| Crystal | Method | Remark | Nearest-neighbour distance to Ag at the preferred adsorption site [Å] | had at the global-minimum site (zero at the clean surface's outermost atom) [Å] | Bader charge at the most stable site [e] | Unsigned Hirshfeld spin moment of the adatom in its ground-state adsorption site [Bohr magnetons] |
|---|---|---|---|---|---|---|
| one cobalt adatom on a 1×1 commensurate silver overlayer two atomic layers thick on Ru(0001) | r²SCAN+rVV10 | a lower site may have been missed; the adatom is metastable, as it's lower once it enters or rearranges the surface; the adatom is partly embedded, or the surface buckles under it; the added element's arrangement is assumed | 2.52 | 1.93 | 0.24 | 2.12 |